Computed values

AM05 predicts that Sb substituting for Ge in PtNi3GeSi3 (space group R3) (1 in 4) (remark: doubtful: the average over energy may be far from the value at the Fermi level itself, and can even change the other way) has a near-Fermi-level density of states (DOS, window half-width ≈ 0.4 eV) of 0.330 states/eV per atom.
MVS predicts that TiRhCuAl (space group F-43m, cubic) has a near-Fermi-level density of states (DOS, window half-width ≈ 0.4 eV) of 0.674 states/eV per atom.
DFT-HSE06 predicts that a substitutional Te impurity at the Br site (Te_Br) in Cs2MoBr6 (space group Fm-3m, cubic) (1 of 24 replaced) has a near-Fermi-level density of states (DOS, window half-width ≈ 0.4 eV) of 0.013 states/eV per atom, a cell spin magnetic moment of 7 μB and a maximum site-projected spin moment of 1.654 μB.
DFT-r2SCAN gives a neutral vacant Pd site (Va_Pd) (site 2 of 3) in Ca2Pd4Ga3Sb (space group P-4m2, tetragonal) (cell size N_atoms = 30) a near-Fermi-level density of states (DOS, window half-width ≈ 0.4 eV) of 0.409 states/eV per atom.
DFT-PBEsol gives a neutral C vacancy (next to 2 Nb, 2 Ta and 2 Ti) in TiNb2TaC4 (space group P4/mmm) (32-atom cell) a near-Fermi-level density of states (DOS, window half-width ≈ 0.4 eV) of 0.332 states/eV per atom.
revTPSS gives Sn2SiGe3 (space group I-4m2, tetragonal) a near-Fermi-level density of states (DOS, window half-width ≈ 0.4 eV) of 0.065 states/eV per atom.
r2SCAN-L predicts that Mg2Ir2Al (space group Immm, orthorhombic) has a near-Fermi-level density of states (DOS, window half-width ≈ 0.4 eV) of 0.391 states/eV per atom.
HSE12s predicts that CaPt2Ga2 (space group P4/nmm, tetragonal) has a near-Fermi-level density of states (DOS, window half-width ≈ 0.4 eV) of 0.360 states/eV per atom.